Calculations on TiCr2AlC2 (space group P63/mmc) with HSEsol yield an average DOS within approximately ±0.4 eV of the Fermi level of 0.238 states/eV per atom, a spin polarisation in the vicinity of the Fermi level of 3.40 % and a largest atomic spin magnetic moment of 2.244 Bohr magnetons.
With r2SCAN+D3(BJ), we obtain for TaSn2Pt2S10 (space group C2/m, No. 12) an average DOS within approximately ±0.4 eV of the Fermi level of 0.266 states/eV per atom.
Calculations on Ru4Rh2NiAl7 (space group C2/m) (at 6 GPa) with HISS yield an average DOS within approximately ±0.4 eV of the Fermi level of 0.179 states/eV per atom.
Calculations on PdIr6Sn4 (space group P3m1, No. 156) with DFT-r2SCAN yield an average DOS within approximately ±0.4 eV of the Fermi level of 0.613 states/eV per atom.
Calculations on La2PdPtAl2N2 (space group P21/m, No. 11) with DFT-r2SCAN yield an average DOS within approximately ±0.4 eV of the Fermi level of 0.334 states/eV per atom.
Calculations on Cu12Zn3Sn (space group P4/mmm, No. 123) (at 4 GPa) with DFT-PBEsol yield an average DOS within approximately ±0.4 eV of the Fermi level of 0.281 states/eV per atom.
With DFT-r2SCAN, we obtain for Hf3Cr2In3 (space group Immm, No. 71) (no spin) an average DOS within approximately ±0.4 eV of the Fermi level of 1.052 states/eV per atom.
With DFT-PBEsol, we obtain for ordered WGe0.75Si1.25 (space group Cm, No. 8) (+1.2% biaxial strain in the (010) plane) an average DOS within approximately ±0.4 eV of the Fermi level of 0.191 states/eV per atom, a total energy per atom referenced to zero strain of 6.641 meV per atom and a direction-averaged in-plane stress σ_ip (positive for tension) of 6.127 GPa.